Formula & Case & Method & Density of states N(E) averaged over approximately E$_F$ ± 0.2 eV [states/eV per atom] \\
\hline
YCoAl$_2$ & (001) surface slab, thickness ≈ 14 Å & r2SCAN & 0.598 \\